With HSE06-D3//r2SCAN+rVV10, we obtain for AlCl3 adsorption on GaN(10-10) bearing Ga–OH and N–H terminations, one per top atom (molecular adsorption, coverage 1.01 nm⁻²) (remark: not checked against measurements; counts from the monomer, though the vapour can be largely dimers; at best metastable, as a reacted form is lower in r2SCAN+rVV10) an E_slab+ads − E_slab − E_ads,free of -2.51 eV.
Calculations on EtSH adsorbed on AlN(0001), with NH2 on three in four of the top Al atoms and NH3 on the rest (coverage 1.00 per nm², intact) with HSE06-D3//r2SCAN+rVV10 (remark: not checked against measurements; the slab has an unscreened polarization field) yield an E_slab+ads − E_slab − E_ads,free of -0.42 eV.